Calculated properties

1. initially bare MgO(100), then modified (O replaced by 2 Cl: 5.7 per nm²), recoil ejection of Mg from the surface, kick along the outward normal to the Mg atom, which has 6 Mg-Cl bonds to the surface and lies 1.42 Å below the highest atom, 1.41 nm² cell at 0 K, one trajectory after a recoil of 11.52 eV: r2SCAN molecular dynamics Mg height change z(125.96 fs) − z(0) 6.51 angstrom
2. zinc-blende GeSi [#216], Cd$_\text{Si}$, an ordered alloy, charge -1, spin 1/2, about Cs symmetry, nucleus: Ge with 4 Si at 2.40 to 2.41 Å, 3.79 Å from the atom with the most spin, mean of 2 alike: DD-PBE0 on HSE06 geometries (remark: sensitive to the k-mesh; the isotropic part lacks core polarization) ⁷³Ge isotropic HF parameter a -6.28 MHz, ⁷³Ge dipolar hyperfine constant T (A∥ = a$_{iso}$ + 2T) -2.01 MHz
3. amorphous SiO2 with 4.1 OH per nm², etch step (*O)Si(OH)3 + H2O(g) + NH3(g) → *OH + NH3(g) + Si(OH)4(g) (H2O breaking the last Si-O back bond, with NH3 as the proton's relay; once the site has reacted with 2 H2O), at the Si that starts bonded to O at 1.60, O at 1.61, O at 1.63 and O at 1.64 Å, whose 1.63 Å bond breaks, 1.45 nm² cell: transition-state theory on HSE06-D3(BJ)//r2SCAN+rVV10 with a ωB97M-V cluster correction (remark: r2SCAN+rVV10 missed its lab check on barriers; a higher saddle may lie on the way; one patch of a glass that a learned potential made; one site of one small amorphous model; the products lie above the transition state; the reference surface relaxed to a lower form; the surface is metastable, as it has a lower form) base-10 logarithm of the first-order rate constant in s⁻¹ for reaction of the adsorbed reactant at 25 °C -9.6, base-10 logarithm of the first-order rate constant in s⁻¹ for reaction of the adsorbed reactant at 250 °C -0.3, base-10 logarithm of the first-order rate constant in s⁻¹ for reaction of the adsorbed reactant at 600 °C 4.7
4. the aqueous cleavage of the Si-Cl bond of Si(SiH3)3-Cl (a cluster model of silicon after a halogen's etch) by acid hydrolysis with H3O⁺, 2 further explicit waters, etchant at 1 mol/L, associative path: ωB97M-V/SMD//B3LYP-D4 (remark: this method missed its lab check; probably too high, as the hydronium must stay beside the bond) free energy of the pre-reaction complex with respect to the isolated reactants at 25 °C 35.0 kJ/mol, Gibbs free energy change for forming the intermediate adduct from the separated reactants at 25 °C 71.2 kJ/mol, product-complex free energy at 25 °C, referenced to the free reactants 73.6 kJ/mol
5. SiH2I2 adsorbed on Ru/Si-terminated CsCl-type RuSi(110) precovered with 14.4 Si per nm², 0.97 nm² cell: optB88-vdW//rev-vdW-DF2 (remark: the same calculation in rev-vdW-DF2 missed its lab check on clean surfaces) adsorption energy E$_{ads}$ (negative = bound) -0.66 eV
6. the reaction Rh(CH2CHCH2)(CO)2(g) + 7/2 H2(g) → Rh(s) + 2 CO(g) + 3 CH4(g): CCSD(T) with measured sublimation enthalpies 298 K reaction enthalpy -2.61 eV
7. hafnium dioxide [#29], Ti$_\text{Hf}$, charge +1, spin 1/2, about C1 symmetry, nucleus: Ti with 7 O at 1.89 to 2.26 Å, part of the defect, 2.14 Å from the atom with the most spin: PBEsol on HSE06 geometries (remark: transition-metal guests' couplings missed their lab check; a lower, rearranged state exists; much of the isotropic part may be the PAW potential's error; the electron may be partly the host's own; the orbital term is left out, and may be large) ⁴⁷Ti Fermi contact term a$_{iso}$ 2.81 MHz
8. 2H-molybdenum(IV) sulfide [#194], (F$_\text{S}$–O$_\text{S}$) defect complex, 2H polytype, at the measured lattice, charge +1, C3v symmetry, local vibrational mode: the highest of 3, shared by the defect's F and O: DFT (r2SCAN) harmonic vibrational frequency 571 cm-1, ¹⁸O-labelled mode wavenumber in the harmonic approximation (label replacing the ¹⁶O of the defect) 547 cm-1
9. m-zirconium oxide, (F$_\text{O}$–Sr$_\text{Zr}$) defect complex, charge 0, spin 1/2, on the O site with 3 Zr at a mean 2.09 Å, about C1 symmetry, nucleus: Zr with 7 O at 1.99 to 2.37 Å, 2.12 Å from the atom with the most spin: r2SCAN on HSE06 geometries (remark: this charge is never the stable one; the isotropic part lacks core polarization; in a test radical the isotropic part was over 25% off the all-electron value) ⁹¹Zr anisotropic hyperfine coupling constant b (A∥ = a + 2b) -1.22 MHz
10. rhodium monosilicide [#198], B20 structure, uniaxial tension along [100]: RPBE Cauchy stress at 1% tensile strain 1.78 GPa, Cauchy stress at 2.5% tensile strain 4.02 GPa, Cauchy stress at 3.8% tensile strain 5.22 GPa, Cauchy stress at 4.4% tensile strain 5.56 GPa, Cauchy stress at 5% tensile strain 5.61 GPa, Cauchy stress at 5.6% tensile strain 5.50 GPa
11. the aqueous cleavage of the Si-C bond of SiF3-CH2OH (a cluster model of a low-k film, as made or after a plasma) by OH⁻, 3 further explicit waters, etchant at 1 mol/L, associative path: ωB97M-V/SMD//B3LYP-D4 (remark: this method missed its lab check) electronic energy of the reactant complex relative to the isolated reactants -50.8 kJ/mol, TS1 electronic energy relative to infinitely separated reactants (Si-O bond forming, H transferring) -45.8 kJ/mol, electronic energy of the adduct intermediate relative to the separated reactants -157.8 kJ/mol, electronic energy of the second transition state relative to the separated reactants (Si-O forms, Si-C breaks and H transfer) -10.0 kJ/mol, electronic energy change from the isolated reactants to the product complex -260.5 kJ/mol
12. ferroelectric Pca2_1 HfO$_{2}$(111) film sandwiched between Re(0001) electrodes under short-circuit conditions, hcp rhenium constrained to the film's in-plane cell, film 6 cationic layers thick, one domain, sharp interfaces, polarization defined against the cubic fluorite parent: r2SCAN+rVV10 (remark: not checked against measurements) P$_{⊥}$(mid-film)/P$_{⊥}$(bulk) 107 %
13. germanium-doped α-Ga$_{2}$O$_{3}$, R-3c, with Ge substituting for 1.56% of the Ga atoms (6.5×10²⁰ /cm³), periodically repeated neutral dopants, lattice constants fixed at the undoped r2SCAN values, no SOC: LAK on r2SCAN geometries (remark: not checked against measurements) E$_{F}$ relative to the CB edge (undoped host, equal number of excess electrons, jellium countercharge) 0.865 eV
14. cubic scandium(III) oxide, interstitial Pd diffusion, path: the lowest for long-range travel, charge 0: hybrid DFT (HSE06) (remark: a rival form or path lies close; not checked against measurements) migration volume (positive if pressure raises the barrier) 4.0 Å3, rate of change of the diffusion barrier with equibiaxial tensile strain in the (001) plane, lowest value over orientations -78 meV/%, strain derivative of the migration barrier for biaxial strain in the (001) plane (tensile positive), maximum over orientations -16 meV/%, lower limit over orientations of the slope of hopping barrier versus tensile strain, uniaxial loading along [110] -132 meV/%, highest change in migration barrier per unit tensile strain over all orientations, uniaxial stress along [110] 73 meV/%
15. 4H-SiC [P63mc], Cd on Si's site, 4H polytype, charge -1, spin 1/2, on the hexagonal site of Si, about C1 symmetry, nucleus: C with 3 Si at 1.84 to 1.85 Å and 1 Cd at 2.22 Å, with the most spin: PBEsol on HSE06 geometries A$_{iso}$(¹³C) 25.1 MHz, ¹³C anisotropic hyperfine parameter b (A∥ = a + 2b) 31.1 MHz, local spin population from Voronoi analysis 0.326 electrons
16. fluorinated β-Ga$_{2}$O$_{3}$(010) bearing 2.9 terminal and 8.7 bridging F per square nanometre, surface Ga atom (bonded to 2 O and 2 F, and to 2 Cl of the adsorbate; 0.9 Å below the adsorbate-free surface's top heavy atom) beside reacted HfCl4 (split into Cl3Hf (on F and Ga) and Cl (on Ga)), coverage 0.73 × 10¹⁴ cm⁻²: PBEsol ΔSCF on r2SCAN+rVV10 geometries (remark: its lab check passed, but had no case like this; the surface is metastable, as it has a lower form; its calibration, in a metal, may not carry over; other products may be lower) binding energy E$_{b}$ of the gallium 2p3/2 level with respect to the vacuum level of the surface without adsorbates (calibrated to one measured line) 1125.04 eV
17. O vacancy with 2 added H atoms near the amorphous SiO$_{2}$/amorphous InGaZnO$_{4}$ interface, distance from interface 2 into the amorphous SiO$_{2}$: 5.6 Å: hybrid DFT (HSE06) (remark: one site in one model; the passivant doesn't stay bonded at the defect; includes a wider rearrangement of the stack; an unsure charge correction; its depth differs with its charge; not checked against measurements) total detachment energy of 2 H to free atoms, Fermi level at the valence band edge of amorphous InGaZnO$_{4}$ 11.02 eV, binding energy of 2 H relative to free atoms (positive = bound), with the Fermi level at midgap of amorphous InGaZnO$_{4}$ 8.40 eV, energy released on binding 2 free H atoms, for E$_{F}$ = E$_{CBM}$ of amorphous InGaZnO$_{4}$ 5.14 eV
18. Nb_Si in NbSi$_{2}$(10$\bar{1}$2) (Si termination, depth 0.4 Å): RPBE on rescaled rev-vdW-DF2 geometries (remark: the same calculation in rev-vdW-DF2 missed its lab check on pure metals) substitution energy of Nb for Si relative to bulk Nb and bulk Si 1.57 eV, solute segregation energy (zero at the corresponding site 4.1 Å deep, negative where this site is more stable) -0.25 eV
19. bixbyite indium sesquioxide [#206], Be$_\text{In}$, charge 0, spin 1/2, on the In site with 6 O at a mean 2.19 Å, about C1 symmetry, nucleus: In with 6 O at 2.11 to 2.25 Å, 2.25 Å from the atom with the most spin: hybrid DFT (HSE06) (remark: a lower, rearranged state exists; the isotropic part lacks core polarization) A$_{iso}$(¹¹⁵In) -62.6 MHz, axial component of the ¹¹⁵In hyperfine tensor, (A∥ − a$_{iso}$)/2 -2.31 MHz
20. rhodium aluminide [#221], randomly distributed substitutional F on Rh sites, Rh-site fraction 24%, overall site fraction 11.8/100: LDA on PBEsol geometries (remark: the lattice partly rebuilt itself on relaxing) N(E$_{F}$) 0.24 states/(eV atom)
21. molybdenum hemicarbide [#60], Sn diffusing by the vacancy mechanism, on the Mo site, paired with a V_Mo, axes a < c < b: DFT (r2SCAN) (remark: this method missed its lab check) activation energy of diffusion at a fixed vacancy concentration 2.41 eV
22. clean AlAs(001)-c(4×4)β, reaction AsH2C(CH3)3(g) → AsHC(CH3)3* + H* (dissociative adsorption) at the two atoms of one dimer (bare As and bare As), the dimer is the middle one of its block, 1.28 nm² cell: rev-vdW-DF2//r2SCAN+rVV10 (remark: r2SCAN+rVV10 missed its lab check on barriers) activation energy from the adsorbed state 1.65 eV, apparent barrier referenced to separated reactants 1.19 eV, overall reaction barrier, maximum energy rise from any state to a subsequent state 1.65 eV
23. amorphous In-Ga oxide (In:Ga = 2:1), Ga atom (bonded to 4 O; to 5 O without the defect; 2.12 Å from the defect) at an O vacancy (charge +2; the missing O was bonded to 1 In and 2 Ga; nearest metals Ga at 2.1 Å, In at 2.2 Å, Ga at 2.6 Å, Ga at 2.8 Å and In at 3.6 Å): DFT (r2SCAN) (remark: not checked against measurements; a learned potential made the glass; includes a lasting rearrangement of the glass; without the cell's charged background, about 0.2 eV higher per unit of positive charge; with the core hole its sign may differ) initial-state Ga 1s core-level shift (CLS) from the mean Ga binding energy in the defect-free film 0.33 eV, initial-state Ga 1s core-level shift (CLS) from the same atom's binding energy in the pristine structure 0.38 eV
24. the second intermediate in the aqueous cleavage of the Si-N bond of Si(OH)3-NHSi(NH2)3 (a cluster model of silicon nitride) by HF with H3O⁺, 3 further explicit waters, etchant at 1 mol/L, its parts already together, associative path; at this point: adduct: B3LYP-D4/C-PCM Si(central)–N(leaving) bond length 2.009 angstrom, Si-F bond length (entering group) 1.714 angstrom, ∠(new ligand–central atom–leaving group) 179 degrees
25. H-containing N_Si complex near the SiO$_{2}$/Si(001) interface (model no. 2), distance from interface 1 into the amorphous SiO$_{2}$: 0.8 Å: DFT (r2SCAN) (remark: one site in one model; includes a wider rearrangement of the stack; its depth differs with its charge; not checked against measurements) E$_{bind}$ w.r.t. interstitial H lying 7.0 Å into the Si (ε$_{F}$ = E$_{CBM}$ of Si, positive if exothermic) 3.07 eV
26. 4H-SiC:Be (P63mc, [Be] = 1.3×10²¹ cm⁻³, 2.78% of Si sites), neutral dopant in a periodic supercell, hexagonal site with 4 C neighbors, undoped r2SCAN lattice parameters, 3m site symmetry, without SOC: LAK on r2SCAN geometries (remark: not checked against measurements; another form is close in energy, and other methods may prefer it) projection of the CBM state onto Be 0.2 %, energy of the minority-spin conduction band edge relative to the majority-spin edge 0.003 eV
27. luzonite Ga3AlAs4 [P-43m], Cu on Al's site, an ordered alloy: DD-RSH-CAM (remark: less sure for a partly filled d or f shell; this method missed its lab check) transition level ε(-/0) measured from the VBM 0.01 eV, transition level ε(-/0) measured down from the CBM 1.88 eV, transition level ε(2-/-) measured from the VBM 1.12 eV, transition level ε(2-/-) measured down from the CBM 0.77 eV
28. the reaction CH3CHCH2* → CH3CCH2* + H* on Hf/N-terminated HfN(100): harmonic transition-state theory on RPBE//rev-vdW-DF2 log10 of the rate constant of the forward reaction in s⁻¹ at 200 °C 2.6, log10 of the rate constant of the forward reaction in s⁻¹ at 300 °C 4.4, log10 of the rate constant of the forward reaction in s⁻¹ at 400 °C 5.8, base-10 logarithm of the per-site reverse rate constant in s⁻¹ at 300 °C and unit coverages 4.4, log10 of the reaction probability per gas-surface collision at 300 °C -10.7
29. C$_{2}$H$_{5}$ on C$_{2}$H$_{5}$-precovered Ru(0001) (precoverage 4.9 nm⁻²), A = 1.02 nm²: RPBE//rev-vdW-DF2 (remark: the same calculation in rev-vdW-DF2 missed its lab check on clean surfaces; the layer has a lower arrangement that the search missed) E$_{form}$ using CH$_{4}$ gas and H$_{2}$ gas as references 2.37 eV, change in adsorption energy relative to the clean surface (positive = weaker binding) 0.73 eV
30. amorphous Ga-Zn oxide (Ga:Zn = 5:1), O atom (of a hydroxyl; neighbours Ga at 1.89 Å (which has 4 O), Ga at 1.92 Å (4 O); H at 0.972 Å; 0.97 Å from the defect) at interstitial H (charge +1; as a hydroxyl; nearest metals Ga at 2.4 Å, Ga at 2.5 Å, Ga at 2.9 Å, Ga at 3.1 Å and Zn at 3.3 Å), 1 eV broadening, energy scale calibrated to ZnO's measured peak: r2SCAN with half a core hole (remark: such values missed their lab check; a learned potential made the glass) E$_{onset}$ (O K-edge, σ = 0.25 Mb) 534.83 eV, absorption-weighted mean photon energy ⟨E⟩ at the O K edge from 528 to 548 eV 540.54 eV, E$_{peak}$ (O K-edge XAS, peak 1 of 2) 539.5 eV, position of the 2nd of 2 oxygen K-edge absorption peaks 545.9 eV
31. wurtzite beryllia, B$_\text{Be}$, total magnetic moment 0 μB for q = -3 and 1 μB for q = -4, metastable configuration at q = -4: hybrid DFT (HSE06) (remark: the same atoms are lower as another defect; an unsure charge correction; such energies were too low in their lab check) vertical photoionization energy for electron emission from charge state -4 2.56 eV, vertical emission energy for radiative hole capture at charge state -4 7.00 eV
32. In-Ga-O in the amorphous phase (In:Ga at. ratio 1:1), H atom (neighbours Ga at 1.57 Å (which has 3 O); nearest O at 2.66 and 2.69 Å) at an O vacancy holding one H (charge +1; as H on metal; the missing O was bonded to 1 In and 2 Ga; nearest metals Ga at 1.9 Å, In at 2.3 Å, Ga at 2.8 Å, In at 3.5 Å and In at 3.6 Å): LAK on r2SCAN geometries (remark: such values missed their lab check, which had only other elements; a learned potential made the glass) ²H quadrupole coupling constant C_Q 0.082 MHz, asymmetry parameter η of the electric field gradient tensor 0.04